FeCo2Ni (space group I-4m2, No. 119) ((001) in-plane biaxial strain of +1.6%, no out-of-plane cell relaxation) was studied in DFT-LDA, where its M_orb for the most magnetic atomic species equals 0.057 Bohr magnetons, its strain energy per atom equals 7.959 meV per atom and its average in-plane stress (σxx + σyy)/2 (tensile > 0) equals 7.818 GPa.

Mn2CoGe (space group P4/mmm, No. 123) ((001) biaxial strain, ε = -1.5%) was studied in rVV10, where its M_orb for the most magnetic atomic species equals 0.016 Bohr magnetons, its strain energy per atom equals 4.900 meV per atom and its average in-plane stress (σxx + σyy)/2 (tensile > 0) equals -4.193 GPa.

Within GGA-PBEsol, MnRuRhGe (space group F-43m, No. 216) ((001) biaxial strain, ε = -3%) is found to have a M_orb for the most magnetic atomic species of 0.032 Bohr magnetons, a strain energy per atom of 22.86 meV per atom and an average in-plane stress (σxx + σyy)/2 (tensile > 0) of -8.954 GPa.

Fe2ZnSi (space group P4/mmm, No. 123) was studied in GGA-PBEsol, where its M_orb for the most magnetic atomic species equals 0.033 Bohr magnetons.

Within GGA-PBEsol, RhCo2Ni (space group Pmm2, No. 25) is found to have a M_orb for the most magnetic atomic species of 0.072 Bohr magnetons, a ν_VRH of 0.298, a longitudinal wave velocity of the polycrystalline aggregate of 6.160 km/s, a transverse sound velocity vt of the polycrystalline aggregate of 3.302 km/s and a Debye temperature from elastic constants of 488.4 K.

VFeCoGa (space group F-43m, No. 216) (+1.6% strain along the [001] axis, no transverse cell relaxation) was studied in GGA-PBEsol, where its M_orb for the most magnetic atomic species equals 0.004 Bohr magnetons, its strain energy per atom equals 2.270 meV per atom and its uniaxial stress σ (positive in tension) equals 4.043 GPa.

FePdS2 (space group P-6m2, No. 187) (under uniaxial strain of -2% in the [0001] direction) was studied in r²SCAN (remark: doubtful), where its M_orb for the most magnetic atomic species equals 0.033 Bohr magnetons, its strain energy per atom equals 7.446 meV per atom and its uniaxial stress σ (positive in tension) equals -7.710 GPa.

Within DFT-LDA, MnFe3Ga4 (space group P4/mmm, No. 123) is found to have a M_orb for the most magnetic atomic species of 0.044 Bohr magnetons, a ν_VRH of 0.302, a longitudinal wave velocity of the polycrystalline aggregate of 6.045 km/s, a transverse sound velocity vt of the polycrystalline aggregate of 3.222 km/s and a Debye temperature from elastic constants of 475.8 K.